- Cd6Mg2Se5Te3 (space group P3m1): PET-OMAD-S (machine-learned potential) volume 30.0 Å³ per atom